## beta-quartz silica
GGA-PBE results
energy per atom referenced to the P213 structure: 7.68 meV per atom

## B2 cobalt monosilicide
GGA-PBE results
remark: doubtful: it includes the strain energy of another functional's geometry
energy per atom referenced to the P213 structure: 208.4 meV per atom